First-principles data

With r2SCAN+rVV10, we obtain for a bilayer of GaSe-type In2SSe (S-In-In-Se from the bottom) midway between AbbA BaaB and AbbA CbbC stacking (sites lettered from the bottom, anions in capitals) (remark: not checked against measurements) an energy relative to AbbA BaaB stacking of 19.34 meV per unit cell, an interlayer spacing between the facing atomic planes of 3.210 Å and an electrostatic potential step (vacuum above minus below) of 328.9 mV.
Calculations on an O atom (bonded to 3 In and 1 Zn; 2.78 Å from the defect) at interstitial H (charge -1; as H on metal; nearest metals Ga at 1.7 Å, In at 1.9 Å, Ga at 2.8 Å, Ga at 3.0 Å and Ga at 3.0 Å) in amorphous indium gallium zinc oxide with an atomic ratio of In:Ga:Zn = 2:3:1 with HSE06 on r2SCAN geometries (remark: such values missed their lab check; a learned potential made the glass; usually not the lowest form at this charge) yield a quadrupole coupling C_Q of ¹⁷O of 3.05 MHz.
Calculations on a complex of a C atom occupying an As lattice site and a Ga-on-As antisite defect in gallium arsenide GaAs (charge -1, atom: As with 4 Ga at 2.45 to 2.51 Å, 3.9 Å from the defect) with HSE06 ΔSCF on r2SCAN geometries (remark: such values missed their lab check; one k-point can split like atoms by about 0.3 eV) yield a core-level As 3d binding-energy shift (relative to the perfect crystal) of -0.39 eV.
Calculations on a C atom (in C2H5; bonded to 3 H and C) of reacted ZnEt2 (split into C2H5Zn (on Ga and O) and C2H5 (on Ga)) on bare β-Ga2O3(010) (coverage 0.73 per nm²) with HSE06 ΔSCF on r2SCAN+rVV10 geometries (remark: not checked against measurements; the surface is metastable, as it has a lower form; other products may be lower) yield a core-level C 1s binding-energy shift (relative to C bonded to 3 H and C in gaseous ZnEt2) of 0.24 eV.